bare Ir(111), ordered monolayer of the thiol C12H23F3S (R-SH → RS* + ½ H2, R = 12,12,12-trifluorododecyl) | BEEF-vdW on rev-vdW-DF2 geometries (remark: not checked against measurements; a thicker slab probably binds a little more strongly; a small difference, which magnifies errors) | reaction energy per additional molecule as coverage goes from 3.14 to 3.93 nm⁻² (negative if favourable): -2.4 eV | reaction energy per additional molecule as coverage goes from 3.93 to 4.49 nm⁻² (negative if favourable): -1.2 eV
wurtzite zinc monoxide, S–Ag complex (S_O–Ag_Zn), charge 0, spin 1/2, about C3v symmetry, nucleus: O with 4 Zn at 2.01 to 2.02 Å, 2.67 Å from the atom with the most spin | r2SCAN on HSE06 geometries | ¹⁷O NQCC: -0.61 MHz | net spin within the atom's Voronoi cell: 0.032 electrons
amorphous oxide of Ga and Zn in the atomic ratio 2:1, O atom (bonded to 2 Ga and 1 Zn; 2.65 Å from the defect) at an O vacancy holding two H (charge +2; as one H on metal and a hydroxyl; the missing O was bonded to 2 Ga and 2 Zn; nearest metals Ga at 1.9 Å, Zn at 1.9 Å, Ga at 2.4 Å, Zn at 2.5 Å and Zn at 3.3 Å) | LAK on r2SCAN geometries (remark: such values missed their lab check; a learned potential made the glass) | ¹⁷O quadrupole coupling constant (C_Q): 4.59 MHz
As-site-doped InAs (F-43m) with 5.6×10²⁰ Sn atoms per cm³ (3.12% of that sublattice), periodic impurity array (q = 0), undoped r2SCAN+rVV10 latt. params., w/o SOC | r2SCAN (remark: the same calculation in HSE06 missed its lab check) | calculated hole-induced band gap change in the pristine host (jellium model, equal carrier density): 0.010 eV | optical band gap widening (undoped host, same hole concentration, jellium background): 0.405 eV | m*h,opt of the undoped host at matched carrier density with jellium compensation: 0.476 mₑ | ħω_p (unscreened, undoped host with jellium background, equal hole density): 1.27 eV
(0001) LaF3, reaction La(PEt3)* + 3 F* → La vacancy + LaF3(PEt3)(g) at a top La atom (originally bonded to 9 F), 1.33 nm² surface cell | rev-vdW-DF2//r2SCAN+rVV10 (remark: not checked against measurements) | ΔE_des of the etch product: 5.35 eV
hydroxylated monoclinic HfO2(001), with 7.6 bridging OH per nm², surface Hf atom (bonded to 6 O, and to O of the adsorbate; 1.0 Å below the adsorbate-free surface's top heavy atom) beside intact adsorbed hexafluoroacetylacetone (enol), coverage 0.95 per nm² | r2SCAN+rVV10 (remark: at best metastable, as a reacted form is lower) | smallest bonded Hf–O distance: 1.99 Å | length of the longest hafnium–oxygen bond: 2.34 Å | hafnium–oxygen bond distance to the adsorbate: 2.18 Å
RhAl (Pm-3m), randomly placed F atoms on Rh sites, 11.8 per 100 lattice sites, or 24% of the Rh sites | PBEsol (remark: the lattice partly rebuilt itself on relaxing) | root mean square deviation (RMSD) of atomic positions from the lattice sites: 0.47 Å | maximum principal strain relative to the perfect crystal at equal volume, in any cell, ±2 percentage points: 0.7 %
vitreous GeSe2, one Kr atom, bottleneck of one cell, d(center–nearest atom) = 2.32 Å in the unperturbed host, guest–host d_min = 3.37 Å for Kr···Se | r2SCAN on r2SCAN+rVV10 geometries (remark: not checked against measurements; a learned potential made the glass) | bottleneck energy of the easiest permeation path through the glass, relative to the permeant in vacuum: 1.03 eV | diffusion barrier (highest point on the lowest-barrier path through the glass, relative to the lowest-energy site): 1.08 eV
rutile (titanium(IV) oxide), vacancy–Ga complex (v_O–Ga_Ti), charge 0, spin 1/2, about C1 symmetry, nucleus: Ti with 6 O at 1.84 to 2.06 Å, 2.82 Å from the atom with the most spin | HSE06 (remark: not checked against measurements; the defect's images may have set the spin's place) | quadrupole coupling constant eQV_zz/h for titanium-47: 20.1 MHz | EFG asymmetry parameter η: 0.33
pristine Mo(110) slab, band of the symmetric C-H stretch of CH3 bonded to C (one mode per cell) at the reacting site after the step ZnEt2 → ZnEt* + Et*, cell area 1.1 nm² | PBEsol (remark: not checked against measurements; the product may have lower forms) | infrared band strength per cell for out-of-plane polarisation: 9.7 km/mol
bare Si(100) p(2×2) surface with tilted dimers, O atom (bonded to Mo, and to Si of the surface; O-Mo 1.83 Å, O-surface Si 1.74 Å) of intact adsorbed MoO2Cl2, surface coverage 0.85 nm⁻² | PBEsol ΔSCF on r2SCAN+rVV10 geometries (remark: not checked against measurements; at best metastable, as a reacted form is lower; less sure, as electrons probably drifted into a level that the hole pulls down) | ΔBE(O 1s) vs. O bonded to Mo in MoO2Cl2(g): -2.07 eV
pristine Ru(0001) slab, band of the antisymmetric C-H stretch of CH2 bonded to C and Zn (mixed with the antisymmetric C-H stretch of CH3 bonded to C; one mode per cell) at the reacting site before the step ZnEt* → Zn* + Et* (earlier: ZnEt2 dissociates at its bond to Et), cell area 1.0 nm² | r2SCAN+rVV10 | average length of the stretching bonds: 1.096 Å | Cartesian spring constant between the bonded atoms along the internuclear axis: 29.4 eV/Å² | proportion of the band due to the named motion: 63 %
polar Pca2₁ ZrO2 with cation-site fractions of 12.5% Y and 6.25% W, zero stress, single Zr26Y4W2O64 SQS, homogeneous polarization switching via the tetragonal phase | r2SCAN+rVV10 (remark: not checked against measurements; the path passes a structure below both polar states; the tetragonal structure is distorted) | polarisation switching barrier: 18.4 meV per formula unit
alpha-aluminum(III) oxide (R-3c), Ir incorporated on the Al sublattice, charge -2, spin 1, about C3 symmetry, nucleus: O with 3 Al at 1.78 to 1.91 Å and 1 Ir at 2.32 Å, 2.32 Å from the atom with the most spin, mean of 3 alike | PBEsol on HSE06 geometries (remark: this charge is never the stable one) | a_iso(¹⁷O): -42.1 MHz | uniaxial hyperfine constant b of the oxygen-17 nucleus (A∥ = a + 2b): -6.66 MHz | ¹⁷O NQCC: 1.95 MHz | net spin within the atom's Voronoi cell: 0.091 electrons
gallium monoarsenide (F-43m), Ni interstitial at the As-core Lomer dislocation, Burgers vector 1/2⟨110⟩, line along ⟨110⟩, glide plane (001), core structure: 5/7 ring, one defect per 16.0 Å of line | r2SCAN (remark: not checked against measurements; the crystal between the cell's cores is strongly sheared) | charge transition level ε(+1/0) in the bulk, relative to the VBM: 0.17 eV
H-terminated diamond(100)-(2×1) with one H per dimer atom, etch step (*C)2(*CH)CH + F(g) → (*C)2(*CH)C• + HF(g) (F• taking H), 1.01 nm² surface cell | r2SCAN+rVV10 | ZPE correction to the reaction energy (separated reactants → separated products): -0.09 eV
H-passivated Ge(111) (one H per top Ge atom) in which 2.4 H/nm² have been swapped for Cl, 1.25 nm² surface cell | r2SCAN+rVV10 (remark: this method missed its lab check on level shifts) | modification-induced vacuum level shift, measured against the potential deep inside the slab: 0.85 eV
elementary step H2O* → OH* + H* on EtCp-covered Rh(111) (1.9 EtCp nm⁻²), surface cell area 1.57 nm² | rev-vdW-DF2 (remark: this method missed its lab check on clean surfaces' barriers; it binds differently on the clean surface; the clean surface's cell may differ in width) | transition-state energy relative to that on the clean surface, both referenced to the gas phase: -0.11 eV
amorphous-phase Ga2O3, Ga atom (bonded to 6 O; 3.96 Å from the defect) at an O vacancy with one H 3.0 Å away (charge -1; as H on metal; the missing O was bonded to 3 Ga; the metals nearest to the vacant site are Ga at 1.0 Å, Ga at 1.8 Å, Ga at 2.5 Å, Ga at 3.0 Å and Ga at 3.2 Å) | r2SCAN (remark: not checked against measurements; a learned potential made the glass; metals trap two of the electrons; includes a lasting rearrangement of the glass; without the cell's charged background, about 0.2 eV higher per unit of positive charge; with the core hole its sign may differ) | initial-state Ga 1s core-level shift (CLS) from the mean Ga binding energy in the defect-free film: -0.69 eV | initial-state Ga 1s core-level shift (CLS) from the same atom's binding energy in the pristine structure: -0.09 eV
wolfram (Im-3m), freestanding (110) thin film (t = 1.12 nm), slab of 5 atomic layers, ordered Cl adlayer (7 atoms/nm²) on the top surface, 300 K, transport along [1-1-1], projected onto atomic spheres | r2SCAN (remark: the adsorbed atoms are so close that they probably repel and overlap) | fraction of the ballistic conductance carried by the adsorbed Cl atoms: 1.9 % | proportion of the total ballistic conductance G_bal in atomic plane 1, counting from the top: 24.6 % | proportion of the total ballistic conductance G_bal in atomic plane 2, counting from the top: 13.7 % | proportion of the total ballistic conductance G_bal in atomic plane 3, counting from the top: 14.3 % | proportion of the total ballistic conductance G_bal in atomic plane 4, counting from the top: 14.1 % | proportion of the total ballistic conductance G_bal in atomic plane 5, counting from the top: 31.5 %
InAl3P4 (P-43m), Pd incorporated on the Al sublattice, ordered alloy | r2SCAN with HSE06 band edges | lowest stable defect charge state: -2 e
CuCl2 (bulk) (C2/m), etch reaction CuCl2(s) + 2 PEt3(g) → CuCl2(PEt3)2(g) | RPBE//r2SCAN+rVV10 (remark: only r2SCAN+rVV10 has a lab check's verdict) | overall reaction energy per atom removed: -1.28 eV
gas-phase ion-pair formation e⁻ + Sb(SMe)3 → Sb(SMe)2⁺ + SMe⁻ + e⁻ | PBE0-D3(BJ)//ωB97X-D3(BJ) (remark: not checked against measurements) | reaction threshold energy from thermochemistry at 0 K: 7.53 eV
H interstitial in amorphous In-Ga-Sn-Zn-O with atomic ratio In:Ga:Sn:Zn = 2:1:1:2, per-site values, averaged | HISS (remark: a learned potential made the glass; not checked against measurements; some of its traps are shallow in r2SCAN, and may ionise in a larger cell) | total energy of the O–H configuration with two electrons trapped nearby minus that of the hydride, both at charge -1: -0.35 eV
NH2 on the clean W-terminated WC(0001) surface, associative (non-dissociative) adsorption at 1.14 nm⁻² | vdW-DF2 (remark: the same calculation in r2SCAN+rVV10 missed its lab check; at best metastable, as a reacted form is lower in r2SCAN+rVV10) | energy of adsorption, negative when adsorption is favorable: -3.27 eV
HF2⁻-mediated Si–Ge bond breaking with NH4⁺ participation in the SiGe model compound SiH(GeH3)2-GeH3 in water, with 3 extra water molecules treated explicitly, 1 mol L⁻¹ preassembled etchant, via an associative pathway | PBE0-D3(BJ)/SMD//B3LYP-D4 (remark: this method missed its lab check; ωB97M-V's barriers for Ge and SiGe are far above those from measured etch rates) | free energy of activation ΔG_act (25 °C, max. rise from reactants or any prior minimum): 104.3 kJ/mol | log₁₀(k_TST/s⁻¹) per bond (25 °C, [preassociated etchant] = 1 M): -5.5
bare hexagonal La2O3(0001), band of the antisymmetric C-H stretch of CH3 bonded to Si (the lower in wavenumber of 2 such; 5 modes per cell) at the reacting site after the step SiMe3(NMe2) → SiMe3* + NMe2*, 1.2 nm² cell | PBEsol (remark: not checked against measurements; the product may have lower forms; rough, from few k-points) | integrated IR absorption intensity per cell, summed over both in-plane polarisations: 15 km/mol
GaF3(01-12) at its fivefold site, reaction Ga(N2H4)2* + 3 F* → Ga vacancy + GaF3(N2H4)2(g) at a top Ga atom (originally bonded to 5 F), 2.01 nm² cell | RPBE//r2SCAN+rVV10 (remark: not checked against measurements; a state may be metastable) | ΔE_des of the etch product: 1.95 eV
Al(N(CH3)2)3 adsorbed on Al-terminated RuAl(100) precovered with 6.2 CO per nm², surface cell area 1.61 nm² | rev-vdW-DF2 (remark: this method missed its lab check on clean surfaces; an adsorbed state may be short-lived; it binds differently on the clean surface) | change in adsorption energy relative to the clean surface (positive = weaker binding): 2.26 eV
bare InP(110), etch step *PH2 + *PH → *P + PH3(g) (PH3 forming from PH2 and a neighbouring PH; once the site has reacted with 3 HBr), 1.47 nm² cell | rev-vdW-DF2//r2SCAN+rVV10 (remark: not checked against measurements; other bonds change too; the initial surface may have a lower form; the reference surface relaxed to a lower form) | ΔE to the separated products: 1.51 eV | reaction energy to the separated products, at the best site found: 0.88 eV
AlN(10-10) slab, initially bare, with Cl surface coverage of 2.2 atoms per square nanometre, 0.93 nm² surface cell | r2SCAN+rVV10 | mean QTAIM (Bader) atomic charge of added Cl bonded to 1 Al: -0.82 e | average Cl-Al distance for added Cl with 1 bonded Al neighbors: 2.126 Å
amorphous indium gallium zinc oxide with an atomic ratio of In:Ga:Zn = 1:4:1, Ga atom (bonded to 4 O; to 5 O without the defect; 2.79 Å from the defect) at interstitial H (charge -1; as a hydroxyl; nearest metals Ga at 2.2 Å, Ga at 2.7 Å, Ga at 2.7 Å, Ga at 2.8 Å and In at 3.0 Å) | HSE06 on r2SCAN geometries (remark: such values missed their lab check; a learned potential made the glass; metals trap two of the electrons, and in HSE06 such forms are almost never as stable as charge +1; includes a lasting rearrangement of the glass) | ⁷¹Ga NMR quadrupolar coupling parameter C_Q: 28.8 MHz